Calculated properties

* AlGaCo₂Ir₂Hf₂ (space group #115), ε_biax = -1.6% in the (001) plane: DFT-PBEsol DOS within ~0.2 eV of EF 0.480 states/eV per atom, spin polarization around the Fermi energy 16.17 %, largest on-site spin moment 0.795 μ_B, elastic strain energy 4.686 meV/atom, mean in-plane stress σ∥ (positive = tensile) -2.613 GPa
* HgSiSe (space group P3m1): DFT-PBEsol mean NN distance 2.626 Å, a-axis length 3.670 Å, mean distance between the silicon site and the 6 closest atoms 2.667 Å